Computed values

K3Au5 (P63/mmc); r2SCAN; computed energy gap 0.00 eV
Rb2MgCrF6 (Cmmm); r²SCAN+U; energy relative to competing phases 30 meV/atom
Al(OH)$_2$F·2H$_2$O (Pnnm); r²SCAN+rVV10; atomic volume 7.5 Å3/atom
Br$_2$ClN$_3$Ti$_3$ (Pmm2); r²SCAN+D3; enthalpy of formation -1.69 eV atom⁻¹
B$_2$NaPd$_2$ (Fddd); PBE; calculated density 5.70 g/cm³; energy relative to competing phases 243 meV/atom; cohesion energy 4.19 eV atom⁻¹; electronic DOS g(E$_F$) 0.29 per eV per atom
GeMnRhRu (P4/nmm), double counting: fixed, kelvin: 600; PBEsol+DMFT at 600 K with a fixed double counting; magnetic-ion contribution to the states at the poorer edge of the DMFT gap (0 if there is no gap or a wide band sets it) 0.0 %
LiV2F6 (P-31c), transition: Curie; r²SCAN linear response; linear-response magnon bandwidth W 83 meV; spin-wave stiffness D from linear response 90 meV Å²
Mo2FeB2 (Pbam); r2SCAN; enthalpy of formation -0.42 eV atom⁻¹
BeO$_3$Si (I-42d); DD-r²SCANH; minimum direct energy gap less the fundamental gap with the dielectric-dependent hybrid DD-r²SCANH 0.00 eV
IO$_4$PTh (Pca2$_1$); r²SCAN+rVV10; atomic volume 19.9 Å3/atom
CoO$_5$PtSr$_3$ (C2/c); r²SCAN+U; highest magnetic moment on any atom 2.47 μ_B; magnetisation μ$_{0M}$ 0.00 T; energy change from FM to the most stable non-FM ordering -1 meV per magnetic atom
AlF6LiRb2 (#166); r²SCAN+rVV10; atomic volume 13.2 Å3/atom